With r²SCAN+rVV10, we obtain for wurtzite AlN with Mg on 16.7% of the cation sites and Ta on 8.33% of the cation sites ((0001) film at -2% biaxial strain, one quasi-random Al36Mg8Ta4N48 cell) an average Z*$_{Born}$(N) for directions perpendicular to c of -2.55 e and a mean Z*$_{33}$ of N (3 ∥ c) of -2.71 e.